r2SCAN predicts that neutral Cd_{Pb} (site 2 of 4) in Pb₄Cd₂SnTe₇ (Cm) (supercell of 42 atoms) has a mean outward shift of the defect site's first shell of neighbours of -0.137 Å and a largest shift of a host atom of 0.139 Å.
r2SCAN predicts that neutral Va_{Pd} in Y₅Rh₂Pd (Fmmm) (supercell of 32 atoms) has a mean outward shift of the defect site's first shell of neighbours of 0.063 Å and a largest shift of a host atom of 0.136 Å.
r2SCAN predicts that neutral Ge_{Pd} in NbPdGe (P6̄2m) (supercell of 27 atoms) has a mean outward shift of the defect site's first shell of neighbours of 0.198 Å and a largest shift of a host atom of 0.252 Å.
r2SCAN gives neutral Va_{Pd} (site 5 of 5) in Pd₁₂AgSn₃ (P4/mmm) (supercell of 32 atoms) a mean outward shift of the defect site's first shell of neighbours of -0.044 Å and a largest shift of a host atom of 0.129 Å.
r2SCAN predicts that neutral Va_{H} in LaOH (R3̄m) (supercell of 24 atoms) has a mean outward shift of the defect site's first shell of neighbours of -0.002 Å and a largest shift of a host atom of 0.012 Å.
r2SCAN predicts that neutral Va_{O} (site 5 of 8) in Mg₃In₂SnO₈ (Cm) (supercell of 28 atoms) has a mean outward shift of the defect site's first shell of neighbours of 0.028 Å and a largest shift of a host atom of 0.229 Å.
r2SCAN+D3(BJ) gives a neutral W vacancy (site 2 of 2) in W2VReS8 (Pmm2) (24-atom cell) a mean outward shift of the defect site's first shell of neighbours of 0.006 Å and a largest shift of a host atom of 0.091 Å.
PBEsol predicts that neutral Va_{Pt} in tetragonal PtS (+1.5% biaxial strain in the (001) plane, 32-atom supercell) has a mean outward shift of the defect site's first shell of neighbours of 0.008 Å and a largest shift of a host atom of 0.138 Å.
r2SCAN gives neutral Va_{N} (next to 1 In and 5 Sc) in YSc₃In₂N₆ (Amm2) (supercell of 24 atoms) a mean outward shift of the defect site's first shell of neighbours of 0.041 Å and a largest shift of a host atom of 0.363 Å.
r2SCAN gives a neutral vanadium-on-W antisite defect in Ta₂V₃W (R3̄m) (supercell of 24 atoms) a mean outward shift of the defect site's first shell of neighbours of -0.026 Å and a largest shift of a host atom of 0.026 Å.
r2SCAN predicts that neutral Va_{S} (site 1 of 3) in Sn₃Ge₄S₃Te₄ (Cm) (supercell of 42 atoms) has a mean outward shift of the defect site's first shell of neighbours of 0.007 Å and a largest shift of a host atom of 0.289 Å.
r2SCAN predicts that neutral Si_{Fe} in CaFeNiSi₂ (I4̄m2) (supercell of 45 atoms) has a mean outward shift of the defect site's first shell of neighbours of 0.124 Å and a largest shift of a host atom of 0.124 Å.
r2SCAN gives neutral Va_{Si} (next to 2 Hf, 6 Ni and 1 Ti) in Hf₂TiNi₄Si₄ (Immm) (supercell of 33 atoms) a mean outward shift of the defect site's first shell of neighbours of -0.047 Å and a largest shift of a host atom of 0.116 Å.
r2SCAN+D3(BJ) gives neutral Va_{Pt} (site 2 of 3) in Pt₅PdTe₁₂ (C2/m) (supercell of 36 atoms) a mean outward shift of the defect site's first shell of neighbours of 0.053 Å and a largest shift of a host atom of 0.102 Å.
HSE06 predicts that neutral Va_{Se} (site 4 of 7) in ordered Mg₀.₁₂₅Cd₀.₈₇₅S₀.₁₂₅Se₀.₈₇₅ (P3m1) (supercell of 48 atoms) has a mean outward shift of the defect site's first shell of neighbours of -0.450 Å and a largest shift of a host atom of 0.743 Å.
r2SCAN predicts that neutral Va_{Ag} in AgSn₂GeAs₄ (I4̄2m) (supercell of 32 atoms) has a mean outward shift of the defect site's first shell of neighbours of -0.210 Å and a largest shift of a host atom of 0.224 Å.
r2SCAN gives neutral Va_{P} (site 4 of 7) in ordered In₀.₃₇₅Ga₀.₆₂₅P₀.₈₇₅As₀.₁₂₅ (Cm) (supercell of 32 atoms) a mean outward shift of the defect site's first shell of neighbours of -0.074 Å and a largest shift of a host atom of 0.734 Å.
PBEsol gives a neutral Ba vacancy (16-fold site) in BaHBr2 (P2/m) (32-atom cell) a mean outward shift of the defect site's first shell of neighbours of -0.026 Å and a largest shift of a host atom of 0.398 Å.
r2SCAN predicts that neutral Va_{Ni} (7-fold site) in ordered Sr₀.₅Ca₀.₅Ni₂Sn (P6̄m2) (supercell of 32 atoms) has a mean outward shift of the defect site's first shell of neighbours of -0.015 Å and a largest shift of a host atom of 0.130 Å.
r2SCAN gives neutral Va_{Mn} in YMn₂Al₅ (I4/mmm) (supercell of 32 atoms) a mean outward shift of the defect site's first shell of neighbours of -0.022 Å and a largest shift of a host atom of 0.119 Å.
r2SCAN predicts that a neutral Rh vacancy in RhSi2 (Cmce) (48-atom cell) has a mean outward shift of the defect site's first shell of neighbours of -0.096 Å and a largest shift of a host atom of 0.176 Å.
HSE06 predicts that neutral Va_{In} in ordered In₀.₂₅Al₀.₇₅P (Pc) (supercell of 32 atoms) (remark: doubtful: the cell, or its vacuum, may be too small for this result) has a mean outward shift of the defect site's first shell of neighbours of 0.270 Å and a largest shift of a host atom of 0.812 Å.
r2SCAN predicts that neutral Va_{Ta} in Ca₂TaPt₃Si₄ (P4̄m2) (supercell of 40 atoms) has a mean outward shift of the defect site's first shell of neighbours of -0.074 Å and a largest shift of a host atom of 0.127 Å.
r2SCAN gives a neutral Pt-on-Bi antisite (site 2 of 2) in PtPd12Bi3 (P4/mmm) (32-atom cell) a mean outward shift of the defect site's first shell of neighbours of -0.051 Å and a largest shift of a host atom of 0.129 Å.